Simulation summary

r²SCAN+rVV10 predicts that orthorhombic BaInNb2N5 [Pna2_1] has a total magnetic moment per atom of 0.00 μB/atom.
r²SCAN+U predicts that monoclinic YV2O5 [P2_1/c] has a mass per unit volume of 4.95 g/cm3 and a decomposition energy ΔE_d (compound minus competing phases) of 14 meV per atom.
r²SCAN+rVV10 predicts that orthorhombic Na2SnTe2S [Cmc2_1] has a ΔH_f of -0.76 eV atom⁻¹.
r²SCAN predicts that Ag5H2F12 [P21/c] has a ΔH_f of -1.39 eV atom⁻¹.
r²SCAN+rVV10 gives LaAgMgSe3 [Amm2] a mass per unit volume of 5.72 g/cm3, a decomposition energy ΔE_d (compound minus competing phases) of 39 meV per atom, an atomization energy per atom of 4.36 eV atom⁻¹ and a density of states at the Fermi level of 0.11 per eV per atom.
r²SCAN+U gives tetragonal Cu2MoO5 [I4_1/a] a bulk modulus B of 102 GPa.
r²SCAN predicts that hexagonal VCr2P3 [P6_3/mcm] has a mass per unit volume of 4.72 g/cm3, a decomposition energy ΔE_d (compound minus competing phases) of 33 meV per atom, an atomization energy per atom of 4.29 eV atom⁻¹ and a density of states at the Fermi level of 0.45 per eV per atom.
r²SCAN+U gives rhombohedral GaVO3 [R-3] a ΔH_f of -2.32 eV atom⁻¹.
r²SCAN+U gives tetragonal V2MoO4 [P4_122] a total magnetic moment per atom of 0.29 μB/atom.
r²SCAN predicts that tetragonal Fe4Ni3PtSi16 [P4/mmm] has a shear modulus G of 62.8 GPa and a Young's modulus of elasticity of 169 GPa.
r²SCAN+rVV10 gives InTe2 [Pmma] a calculated bandgap energy of 0.65 eV.
r²SCAN+rVV10 predicts that monoclinic CuNiCoSnS4 [Pc] has a volume per atom of 18.9 Å3/atom.